First-principles data

MgZnCdHgTe4 (space group No. 82); SCAN+rVV10; V/N 32.2 Å3/atom